Simulation summary

formula & symmetry & system & functional & remark & magnetic moment [μB per atom] & measured \\
\hline
CrSe2 & - & two-dimensional crystal & DFT-PBE & - & 0.7 & - \\
CrTiO4(100) surface & Pmn2_1, no. 31 & 4.4 Å thick film & DFT-PBEsol & - & 0.3 & - \\
AuCoMn2(110) surface & P4/mmm, no. 123 & 4.2 Å thick film & DFT-PBE & not the ground state & 2.3 & - \\
Fe2PCl & P4mm, no. 99 & two-dimensional crystal, 4 ML & rev-vdW-DF2 & - & 1.1 & - \\
FeCo & - & thin film exposing the (010) face, ≈12-Å-thick layer, film plane {110} in the underlying cubic frame, outermost Fe exchanged for W & DFT-PBE & - & 1.4 & - \\
Pb2Bi2Fe2ZrTiO12 & C2 & - & DFT-PBEsol & not the ground state & 0.5 & - \\
CoCrCl6 & - & sheet & DFT-PBEsol & - & 0.4 & - \\
bcc Fe & Im-3m & (001) surface, 9.8 Å film & optB88-vdW & - & 2.4 & - \\
PtCo & - & thin film exposing the (11-20) face, ≈8-Å-thick layer, film plane {110} in the underlying cubic frame, outermost Co exchanged for Ir & vdW-DF-cx & - & 0.8 & - \\
PdIn2Cu3Ag3Co3 & P3m1, no. 156 & - & MS2 & - & 0.4 & - \\
FeCoPd & I4mm & (100) surface, 5.6 Å film & DFT-PBE & - & 1.7 & - \\
full-Heusler AlCo2Cr(110) surface & - & 8.0 Å thick film & optB86b-vdW & doubtful & 0.4 & - \\
L12 FePd3 & - & - & DFT (LDA) & - & 1.1 & saturation moment per atom = 1.1 μB (Cu3Au type, polycrystal, atomically ordered, extrapolated to 0 K, magnetisation) \\
beta-Co(001) surface & - & 19.1 Å thick film & RPBE & - & 1.6 & - \\
Co2FeMn(110) surface & P4mm, no. 99 & 3.4 Å thick film & DFT (LDA) & - & 2.3 & - \\
FeCo2Pd & P4mm & (110) surface, 7.5 Å film & DFT-PBE & - & 1.7 & - \\